DFT results

Compound & Space group & System & Functional & Remark & Result \\
\hline
YCrB4 & Pbam & (100) facet, terminated by B (out of YCrB2) over B, YCrB (out of YCrB2) and B & r²SCAN & - & outward relaxation of surface B atoms relative to the slab center -0.32 angstrom \\
Ba2Cu2O3 & C2/m & (100) surface, ending in O over Ba, from the bulk band edges & r²SCAN & - & E_vac − E_VBM 3.5 eV \\
Pd0.75Rh0.25Te & P63/mmc & random alloy & r²SCAN & - & ΔHf -0.3 eV per atom \\
m-hafnium dioxide & - & Y_Hf-Al_Hf pair & r²SCAN & the host may rearrange around Al_Hf–Y_Hf(0) & E(0/2-) - E_VBM 0.63 eV \\